Calculated properties

wurtzite GaN [P63mc], Zn on Ga's site next to interstitial H, charge 0, C3v symmetry, atom: the defect's H, with 1 N and 1 Zn as neighbours; r2SCAN; on-site force constant (stiffest axis, with all other atoms held) 43.1 eV/Å²; on-site force constant (middle axis, with all other atoms held) 1.57 eV/Å²; on-site force constant (softest axis, with all other atoms held) 1.56 eV/Å²; harmonic zero-point energy with H less that with D 83 meV
4H-carborundum, magnesium substitutional on silicon adjacent to an interstitial oxygen atom, 4H polytype, charge -2, C1 symmetry, atom: the defect's O, with 1 C, 1 Si and 1 Mg as neighbours; r2SCAN; on-site force constant (stiffest axis, with all other atoms held) 58.6 eV/Å²; on-site force constant (middle axis, with all other atoms held) 21.7 eV/Å²; on-site force constant (softest axis, with all other atoms held) 2.81 eV/Å²